DFT results

Task: estimate the rSCAN result for a neutral titanium vacancy (site 2 of 2) in sodium lanthanum titanate (NaLaTi2O6) (R3, rhombohedral) (cell size N_atoms = 40).
Answer: total magnetization of the cell 4 μ_B and largest on-site spin moment 0.709 μ_B

Q: What does HSE06 give for a neutral nickel vacancy in Ca-Ni-Sn compound Ca3Ni4Sn4 (I-43m, cubic) (pure-element reservoirs, 33-atom supercell) (remark: doubtful: it includes the strain energy of another functional's geometry)?
A: The energy of formation is 1.07 eV.

Task: estimate the r²SCAN result for a neutral copper vacancy (next to 2 Cu, 4 In and 6 Ni) in Ni-Cu-In compound Ni5Cu3In4 (P2/m, monoclinic) (pure-element reservoirs, 24-atom supercell).
Answer: energy of formation 0.95 eV

Task: estimate the SevenNet-l3i5 (machine-learned potential) result for a neutral tantalum antisite on the niobium site (site 2 of 3) in tantalum niobium nitride (TaNb3N4) (Amm2, orthorhombic) (pure-element reservoirs, 24-atom supercell).
Answer: energy of formation -0.20 eV

Q: What does PBEsol give for a neutral germanium vacancy (site 5 of 5) in Ge5S2Se2Te (Cm, monoclinic) (cell size N_atoms = 30)?
A: The average displacement of first-nearest-neighbor atoms away from the defect site is 0.228 Å and the largest atomic shift in the host crystal is 0.235 Å.

Q: What does PET-OMat-S (machine-learned potential) give for the Zr-Ti-Ir compound Zr5TiIr2 (P-4m2, tetragonal)?
A: The heat of formation is -0.47 eV/atom.

Task: estimate the TASK result for InGaS2 (P21/m).
Answer: theoretical band gap Eg 1.96 eV

Task: estimate the GFN1-xTB (tight binding) result for a neutral selenium vacancy (site 1 of 3) in NbW2S3Se3 (P3m1, trigonal) (cell size N_atoms = 36) (remark: doubtful: it relaxed to a cell whose proportions differ from the given one's by over 8%).
Answer: mean density of states in a window of roughly ±0.4 eV centred on EF 0.367 states/eV per atom

Task: estimate the r²SCAN result for gold incorporated on the palladium sublattice in W-Pd compound WPd12 (Im-3, cubic) (1 out of 24).
Answer: lattice parameter a 7.401 Å, ⟨d⟩ from the doped site to its 11 NNs 2.786 Å and change in cell volume per atom 0.671 %

Q: What does r²SCAN give for a neutral phosphorus vacancy (10-fold site) in nickel phosphide (Ni12P5) (P-1, triclinic) (cell size N_atoms = 34) (remark: doubtful: the average over energy may be far from the value at the Fermi level itself, and can even change the other way)?
A: The mean density of states in a window of roughly ±0.4 eV centred on EF is 0.514 states/eV per atom.

Task: estimate the MEAM (force field) result for the Pt-Ni compound Pt2Ni3 (I4/mmm, tetragonal).
Answer: mean atomic volume 12.7 Å3/atom

Task: estimate the LDA result for sodium manganese hydride (Na2MnH6) (Fm-3m, cubic).
Answer: mean atomic volume 9.9 Å3/atom